Computed values

Formula; Space group; System; Theory; Remark; Result
Sc2ZrAs2Se2; P2/c; -; r²SCAN+rVV10; -; V/N 22.8 Å³/atom
cesium sodium iron oxide CsNaFe2O4; C2221; -; DFT-r2SCAN; -; magnetic moment 0.00 Bohr magnetons per atom
cesium copper cadmium sulfide CsCuCdS2; Cmme; -; r²SCAN+rVV10; -; formation enthalpy -0.88 eV atom⁻¹
Al3PSe3; Pm; -; DFT-r2SCAN; -; magnetic moment 0.00 Bohr magnetons per atom
Fe3O4 (ferroferric oxide); Imma; transition: Curie; PBE+U linear response; -; "θ_CW (linear response) -897 K; spin-wave bandwidth (linear response) 139 meV; linear-response spin-wave stiffness constant 579 meV Å²"
zinc blende aluminum antimonide; -; gap: HSE06, wavelength: 589, thickness: 500; r²SCAN+rVV10 with independent particles and HSE06's gap, where absorption reaches 1 per μm; by direct transitions alone, 0.61 eV above the indirect gap; photon energy at which the absorption coefficient reaches 1 μm⁻¹ 2.37 eV
Cs2LiIr(CN)6; Fm-3m; gap: HSE06, wavelength: 589, thickness: 500; r²SCAN+rVV10 with independent particles and HSE06's gap, at long wavelengths; -; "n(0) (IPA) 1.71; static birefringence Δn (IPA) 0.000"
Mn2Fe3VO8; C2/m; -; r²SCAN+U; -; calculated E_g 0.56 eV
gallium hafnium telluride Ga2HfTe4; P63/mmc; -; DFT-r2SCAN; -; formation enthalpy -0.67 eV atom⁻¹
Zn2NBr; I-42d; -; r²SCAN+rVV10; -; magnetic moment 0.00 Bohr magnetons per atom
niobium iron germanide NbFeGe; P-62m; -; DFT-PBE; -; "crystallographic density D_x 8.38 g cm⁻³; E_compound − E_competing phases -47 meV per atom; cohesive energy (E_coh) 5.58 eV atom⁻¹; N(E_F) 0.50 per eV per atom"
EuGa2O(BO3)2; C2; -; DFT-r2SCAN; -; formation enthalpy -2.50 eV atom⁻¹